Simulation summary

LiFeO2 (#92) / r2SCAN+U / computed smallest direct gap: 3.56 eV
Th2Re5Si5 (Amm2) / DFT-r2SCAN / density: 12.22 g/cm3 / energy above the convex hull of competing phases: 109 meV/atom / E_coh: 6.48 eV atom⁻¹ / electronic density of states at the Fermi level N(E_F): 0.44 per eV per atom
NiBe (Pm-3m) / r2SCAN+rVV10 / volume per atom: 8.6 Å³ per atom
Rb2(OH)Br (#11) / DFT-HSE06 / computed band gap: 5.05 eV
GdBiSc2O6 (#11) / DFT-r2SCAN / volume per atom: 12.8 Å³ per atom
Cs3KHgSe3 (#9) / r2SCAN+rVV10 / net spin moment: 0.00 μ_B/atom
Mg5Co2O8 (#71) / r2SCAN+U / volume per atom: 9.7 Å³ per atom
Cu4NiTiSe4 (#82) / DFT-HSE06 / computed smallest direct gap: 1.39 eV
HfNCl (#166) / DFT-PBE / density: 6.55 g/cm3 / energy above the convex hull of competing phases: -142 meV/atom / E_coh: 6.21 eV atom⁻¹
AlOF (Pnma) / DFT-HSE06 / volume per atom: 10.2 Å³ per atom
AgMnCl3 (#182) / r2SCAN+rVV10 / volume per atom: 22.6 Å³ per atom
CaAu2ThO4 (C2/m) / DFT-HSE06 / net spin moment: 0.00 μ_B/atom
RbScI3 (#194) / r2SCAN+rVV10 / heat of formation: -1.46 eV atom⁻¹
LaYNiO4 (#36) / DFT-r2SCAN / volume per atom: 12.9 Å³ per atom
PbSiO3 (#160) / DFT-r2SCAN / net spin moment: 0.00 μ_B/atom
K4ScCr2F12 (I41) / r2SCAN+U / largest atomic magnetic moment: 3.09 Bohr magnetons / volume magnetization μ_0M: 0.00 T / energy advantage of parallel spin alignment over the best alternative arrangement: -6.3 meV per magnetic atom